DFT results

DFT-r2SCAN run on monoclinic LaCu9Zn3 (C2/m, no. 12) finished: N_5d(E_F) of La in states/(eV·La atom) = 1.43, N_4f(E_F) of La in states/(eV·La atom) = 0.076, N_3d(E_F) of Cu in states/(eV·Cu atom) = 0.12, N_3d(E_F) of Zn in states/(eV·Zn atom) = 0.013
r²SCAN+rVV10 run on orthorhombic LiTeI4 (Cccm, no. 66) finished: N_5s(E_F) of Te in states/(eV·Te atom) = 0.022, N_5p(E_F) of Te in states/(eV·Te atom) = 0.38, N_5p(E_F) of I in states/(eV·I atom) = 0.11
DFT-r2SCAN run on tetragonal LaNiIrGa2 (P4/nmm, no. 129) finished: N_5d(E_F) of La in states/(eV·La atom) = 0.65, N_4f(E_F) of La in states/(eV·La atom) = 0.069, N_3d(E_F) of Ni in states/(eV·Ni atom) = 0.48, N_5d(E_F) of Ir in states/(eV·Ir atom) = 0.22, N_4s(E_F) of Ga in states/(eV·Ga atom) = 0.038, N_4p(E_F) of Ga in states/(eV·Ga atom) = 0.39
DFT-r2SCAN run on tetragonal Zr2Pd2Cu2InGa (P-4m2, no. 115) finished: N_4d(E_F) of Zr in states/(eV·Zr atom) = 0.74, N_4d(E_F) of Pd in states/(eV·Pd atom) = 0.16, N_3d(E_F) of Cu in states/(eV·Cu atom) = 0.14, N_5s(E_F) of In in states/(eV·In atom) = 0.013, N_5p(E_F) of In in states/(eV·In atom) = 0.22, N_4s(E_F) of Ga in states/(eV·Ga atom) = 0.014
DFT-r2SCAN run on Sc2Ir3Ge (R-3m) finished: N_3d(E_F) of Sc in states/(eV·Sc atom) = 0.54, N_5d(E_F) of Ir in states/(eV·Ir atom) = 0.53, N_4s(E_F) of Ge in states/(eV·Ge atom) = 0.030, N_4p(E_F) of Ge in states/(eV·Ge atom) = 0.30
DFT-r2SCAN run on orthorhombic Sr4AgSn8 (Pmm2, no. 25) finished: N_4d(E_F) of Sr in states/(eV·Sr atom) = 0.42, N_4d(E_F) of Ag in states/(eV·Ag atom) = 0.060, N_5s(E_F) of Sn in states/(eV·Sn atom) = 0.034, N_5p(E_F) of Sn in states/(eV·Sn atom) = 0.56
DFT-r2SCAN run on orthorhombic Ni12AlB5 (Immm, no. 71) finished: N_3d(E_F) of Ni in states/(eV·Ni atom) = 0.47, N_3p(E_F) of Al in states/(eV·Al atom) = 0.24, N_2p(E_F) of B in states/(eV·B atom) = 0.21
DFT-r2SCAN run on rhombohedral LaY2Rh9 (R-3m, no. 166) finished: N_5d(E_F) of La in states/(eV·La atom) = 0.41, N_4f(E_F) of La in states/(eV·La atom) = 0.063, N_4d(E_F) of Y in states/(eV·Y atom) = 0.25, N_4d(E_F) of Rh in states/(eV·Rh atom) = 1.00